Calculated properties

When AgPdY2 (space group P4/mmm) (-2% biaxial strain in the (110) plane) is calculated with DFT (r2SCAN) (remark: doubtful), the DOS near E_F (about ±0.2 eV) is 0.717 states/eV per atom and the average electron speed at the Fermi level is 5.196 10⁵ m/s.